Computed values

## GdNi4B (P6/mmm, #191)
r2SCAN meta-GGA results
elastic tensor component C11: 279 GPa
elastic tensor component C12: 108 GPa
elastic tensor component C13: 114 GPa
elastic tensor component C33: 314 GPa
elastic tensor component C44: 74.0 GPa

## Sm3Rh2 (R-3, #148)
r2SCAN meta-GGA results
elastic tensor component C11: 101 GPa
elastic tensor component C12: 59.1 GPa
elastic tensor component C13: 58.6 GPa
elastic tensor component C33: 88.4 GPa
elastic tensor component C44: 20.1 GPa
elastic tensor component C14: -2.7 GPa

## C12H9ClN2O4 (P-1, #2)
r2SCAN+rVV10 results
elastic tensor component C44: 9.8 GPa
elastic tensor component C55: 8.7 GPa
elastic tensor component C66: 10.2 GPa
elastic tensor component C14: -1.8 GPa
elastic tensor component C15: 7.3 GPa
elastic tensor component C16: -10.1 GPa

## MgGaSnS4 (Imma, #74)
r2SCAN meta-GGA results
elastic tensor component C11: 128 GPa
elastic tensor component C12: 36.2 GPa
elastic tensor component C13: 53.1 GPa
elastic tensor component C22: 121 GPa
elastic tensor component C23: 62.3 GPa
elastic tensor component C33: 109 GPa

## calcite-type AlBO3 (R-3c, #167)
r2SCAN meta-GGA results
elastic tensor component C11: 534 GPa
elastic tensor component C12: 150 GPa
elastic tensor component C13: 93.5 GPa
elastic tensor component C33: 354 GPa
elastic tensor component C44: 120 GPa
elastic tensor component C14: 24.1 GPa

## Zr6SiBi2 (P-62m, #189)
r2SCAN meta-GGA results
elastic tensor component C11: 188 GPa
elastic tensor component C12: 89.9 GPa
elastic tensor component C13: 68.5 GPa
elastic tensor component C33: 181 GPa
elastic tensor component C44: 65.6 GPa

## ScSbSe3 (R3m, #160)
r2SCAN+rVV10 results
elastic tensor component C11: 94.0 GPa
elastic tensor component C12: 29.1 GPa
elastic tensor component C13: 17.0 GPa
elastic tensor component C33: 50.1 GPa
elastic tensor component C44: 16.9 GPa
elastic tensor component C14: -5.9 GPa

## CaMnAs2O7 (P21/c, #14)
r2SCAN+U results
elastic tensor component C44: 18.4 GPa
elastic tensor component C55: 38.4 GPa
elastic tensor component C66: 52.6 GPa
elastic tensor component C15: -10.1 GPa
elastic tensor component C25: -8.2 GPa
elastic tensor component C35: 21.0 GPa